Relaxed structures from a DFT study of Hf on Ge's site next to a vacancy of Ge in GeO2 (P3121)

They can include metastable forms, forms that only their symmetry keeps from distorting, and reference structures, such as a clean host or a free molecule. Many lattices were held, and may come from another functional. Learned potentials proposed many of the starting structures, and made any amorphous part.

A supercell with the defect (40 Ge, 1 Hf and 84 O atoms, charge -1, net moment 1 μB), relaxed in HSE06:
125
Lattice="-2.4936 4.3191 -11.3491 12.4682 -4.3191 0 -9.9746 -8.6383 0" pbc="T T T"
Ge -1.12 -2.055 -11.296
Ge 3.879 -1.995 -11.334
Ge -3.564 2.404 -11.298
Ge 1.226 -6.313 -11.215
O -1.717 -0.475 -10.863
O -4.235 -4.753 -10.791
O -9.182 -4.725 -10.847
O -6.76 -0.396 -10.822
O 3.277 -0.449 -10.84
O 8.237 -0.415 -10.76
O 0.429 -4.911 -10.596
O -3.926 -7.512 -10.185
O 3.677 -3.072 -9.979
O -6.285 -3.001 -10.027
O -3.66 1.299 -9.96
O 1.349 1.319 -10.027
O 1.189 -7.452 -9.902
O -1.342 -3.002 -9.863
Ge -10.215 -4.431 -9.479
Ge -5.287 -4.312 -9.473
Ge 7.111 -0.06 -9.464
Ge -2.678 -0.047 -9.483
Ge 4.703 -4.37 -9.437
Ge 2.337 0.009 -9.442
Ge -0.554 -4.431 -9.2
O 6.146 -1.47 -9.058
O 3.679 -5.688 -8.96
O -6.377 -5.564 -8.974
O -1.206 2.854 -8.982
O -3.787 -1.262 -8.93
O 1.27 -1.272 -8.941
O -1.738 -5.432 -8.486
O -9.266 -4.002 -8.086
O -4.383 -3.821 -8.069
O -1.632 0.265 -8.121
O 3.347 0.44 -8.096
O -2.08 -8.263 -8
O 5.684 -3.98 -8.05
O 0.648 -3.909 -8.019
Ge 3.679 -6.736 -7.563
Ge -5.982 -6.631 -7.622
Ge 1.336 -2.382 -7.597
Ge 6.335 -2.42 -7.608
Ge -3.685 -2.328 -7.562
Ge -1.02 1.804 -7.601
O -4.3 -6.642 -7.424
O 2.979 -2.601 -7.059
O 7.982 -2.649 -7.098
O 0.632 1.656 -7.1
O -2.072 -2.606 -6.971
Hf -2.352 -6.641 -6.912
O -7.178 -2.615 -6.938
O 2.583 -6.107 -6.397
O -0.426 -6.55 -6.322
O 5.49 -1.723 -6.25
O -6.871 -6.06 -6.21
O 10.569 -1.94 -6.227
O -4.586 -1.697 -6.203
O 0.493 -1.674 -6.238
Ge -8.523 -6.271 -5.73
Ge 6.245 -6.235 -5.672
Ge 8.913 -2.104 -5.727
Ge -1.12 -1.937 -5.669
Ge 3.85 -1.926 -5.709
Ge 1.058 -6.227 -5.56
O -3.185 -4.769 -5.36
O -4.494 -4.835 -5.267
O 3.25 -9.077 -5.21
O 5.626 -4.703 -5.161
O 3.262 -0.383 -5.165
O -1.364 -9.202 -5.065
O -1.719 -0.402 -5.136
O -3.103 -7.257 -5.049
O 0.983 -4.608 -4.888
O 8.626 -3.191 -4.389
O -8.714 -7.301 -4.33
O 6.185 -7.273 -4.261
O 3.692 -2.947 -4.303
O 1.262 -7.342 -4.221
O -1.199 -2.94 -4.249
Ge -2.574 -8.504 -4.023
Ge 2.283 -8.668 -3.812
Ge 9.728 -4.366 -3.771
Ge 4.707 -4.24 -3.753
Ge 2.269 0.034 -3.797
Ge -5.294 -4.259 -3.707
Ge -0.159 -4.199 -3.655
O -3.731 -9.722 -3.446
O 1.276 -9.976 -3.257
O -3.718 -1.383 -3.252
O 3.728 -5.552 -3.179
O -6.343 -5.528 -3.186
O -1.166 -5.536 -3.216
O 1.254 -1.265 -3.246
O 3.321 -8.254 -2.463
O -1.829 -8.116 -2.475
O 5.767 -3.723 -2.481
O -6.766 -8.159 -2.397
O -4.146 -3.945 -2.448
O 10.673 -3.908 -2.383
O 0.721 -3.789 -2.217
Ge 6.393 -2.146 -2.072
Ge 1.339 -11.014 -1.863
Ge -1.111 -6.659 -1.893
Ge 3.878 -6.714 -1.889
Ge -3.553 -2.408 -1.859
Ge -6.242 -6.612 -1.811
Ge 1.417 -2.258 -1.821
O 8.023 -2.423 -1.538
O 5.534 -6.93 -1.388
O -4.573 -6.822 -1.382
O 3.068 -2.542 -1.374
O 2.961 -11.278 -1.302
O 0.495 -7.002 -1.317
O -1.919 -2.602 -1.32
O -4.408 -10.206 -0.636
O 0.483 -10.379 -0.485
O 3.021 -6.182 -0.472
O 8.014 -6.101 -0.514
O -2.004 -6.007 -0.537
O 0.556 -1.573 -0.469
O -7.122 -5.982 -0.442
Ge -1.183 -10.606 -0.04
Ge -3.643 -6.241 -0.028
Ge 3.98 -1.911 -0.027
